First-principles data

optB88-vdW on rev-vdW-DF2 geometries predicts that an ordered monolayer of the carboxylic acid C5H10O2 (R-COOH → RCOO* + ½ H2, R = butyl) on clean Cu(100) (grafting density 5.26 molecules/nm², 2 per simulation cell) (remark: not checked against measurements) has a monolayer formation energy per molecule from the uncoated substrate and the vapor (negative values favorable) of -1.46 eV. BEEF-vdW on rev-vdW-DF2 geometries gives an ordered monolayer of the alkyne C6H10 (R-C≡CH → RCC* + ½ H2, R = butyl) on clean Mo(110) (grafting density 4.77 molecules/nm², 1 per simulation cell) (remark: not checked against measurements) a monolayer formation energy per molecule from the uncoated substrate and the vapor (negative values favorable) of -3.08 eV and a bare-surface work function Φ_0 of 4.79 eV. r²SCAN+rVV10 on rev-vdW-DF2 geometries gives an ordered monolayer of the phosphonic acid C10H6F17O3P (R-PO(OH)2 → RPO3* + H2, R = 1H,1H,2H,2H-perfluorodecyl) on clean Ru(0001) (grafting density 2.65 molecules/nm², 1 per simulation cell) (remark: not checked against measurements) a monolayer formation energy per molecule from the uncoated substrate and the vapor (negative values favorable) of -2.85 eV and a bare-surface work function Φ_0 of 5.18 eV. BEEF-vdW on rev-vdW-DF2 geometries gives an ordered monolayer of the carboxylic acid C12H24O2 (R-COOH → RCOO* + H*, R = undecyl, H* on a surface anion) on α-Al2O3 (surface orientation (0001), no adsorbates) (grafting density 2.56 molecules/nm², 1 per simulation cell) (remark: not checked against measurements) a monolayer formation energy per molecule from the uncoated substrate and the vapor (negative values favorable) of -2.67 eV. optB88-vdW on rev-vdW-DF2 geometries gives an ordered monolayer of the thiol C11H22S (R-SH → RS* + H*, R = undec-10-enyl, H* on a surface anion) on bare (111)-oriented Cu2O surface (grafting density 3.23 molecules/nm², 1 per simulation cell) (remark: not checked against measurements; a non-stoichiometric surface may be more stable; includes a rearrangement of the surface) a monolayer formation energy per molecule from the uncoated substrate and the vapor (negative values favorable) of -2.84 eV. BEEF-vdW on rev-vdW-DF2 geometries predicts that an ordered monolayer of the thiol C6H6S (R-SH → RS* + H*, R = phenyl, H* on a surface anion) on bare anatase TiO2(101) (3.45 molecules per nm², 2 per cell) (remark: not checked against measurements) has a monolayer formation energy per molecule from the uncoated substrate and the vapor (negative values favorable) of -0.52 eV. r²SCAN+rVV10 on rev-vdW-DF2 geometries predicts that an ordered monolayer of the thiol C8H18S (R-SH → RS* + H*, R = octyl, H* on a surface anion) on bare monoclinic HfO2(-111) (2.29 molecules per nm², 1 per cell) (remark: not checked against measurements) has a monolayer formation energy per molecule from the uncoated substrate and the vapor (negative values favorable) of -2.43 eV. rev-vdW-DF2 gives an ordered monolayer of the thiol C12H23F3S (R-SH → RS* + ½ H2, R = 12,12,12-trifluorododecyl) on clean W(110) (grafting density 4.72 molecules/nm², 1 per simulation cell) (remark: not checked against measurements) a monolayer formation energy per molecule from the uncoated substrate and the vapor (negative values favorable) of -3.36 eV, an area-normalised energy of reaction between the uncoated substrate and the vapour (negative when exothermic) of -15.9 eV/nm² and a bare-surface work function Φ_0 of 5.07 eV. r²SCAN+rVV10 on rev-vdW-DF2 geometries gives an ordered monolayer of the phosphonic acid C12H11O3P (R-PO(OH)2 → RPO3H* + ½ H2, R = biphenyl-4-yl) on bare (100)-oriented TiN surface (grafting density 3.2 molecules/nm², 2 per simulation cell) (remark: not checked against measurements) a monolayer formation energy per molecule from the uncoated substrate and the vapor (negative values favorable) of -3.93 eV and a bare-surface work function Φ_0 of 2.79 eV.